Computed values

Calculations on ZrSnS3 (#62) with LDA yield a maximum phonon frequency at Γ with the non-analytical term correction of 338 cm⁻¹.